vdW-DF-C09 gives titanium(III) oxide in Ia-3 a formation energy per atom of -3.2 eV atom⁻¹. Experiment gives Ti2O3 (R-3c) a formation enthalpy of -1535.5 kJ/mol (298 K).
r²SCAN+rVV10 predicts that CoNi$_{2}$In$_{3}$ in P-3m1 has a formation energy per atom of 0.0 eV atom⁻¹.
SevenNet-l3i5 (machine-learned potential) predicts that CaPd$_{6}$Bi in Cmmm has a formation energy per atom of -0.4 eV atom⁻¹.
AM05 gives Ta2IrCo3Ni2 in Cmmm (remark: doubtful: it includes the strain energy of another functional's geometry) a formation energy per atom of -0.4 eV atom⁻¹.
PET-OMat-S (machine-learned potential) predicts that InB3P3As in Cm has a formation energy per atom of 0.1 eV atom⁻¹.
LAK gives WCoNi2Al4 in P4/mmm (remark: doubtful: it includes the strain energy of another functional's geometry) a formation energy per atom of -0.3 eV atom⁻¹.
RPA@r²SCAN predicts that AlLiF$_{6}$ in Fm-3m (remark: doubtful: a missing or small moment may come from starting with too little spin, or none) has a formation energy per atom of -2.4 eV atom⁻¹.
HSE gives PdNiSb$_{4}$ in P4/mmm (remark: doubtful: it includes the strain energy of another functional's geometry) a formation energy per atom of -0.2 eV atom⁻¹.
r²SCAN predicts that AuCu4 in I4/mmm has a formation energy per atom of 0.0 eV atom⁻¹.
r²SCAN predicts that Hf$_{2}$Co$_{2}$Cu in P4/mbm has a formation energy per atom of -0.1 eV atom⁻¹.
HSE gives CdSbSe$_{2}$I in C2/m a formation energy per atom of -0.5 eV atom⁻¹.
LDA gives C$_{16}$H$_{22}$Br$_{6}$F$_{2}$N$_{2}$Si in P-1 a formation energy per atom of -0.4 eV atom⁻¹.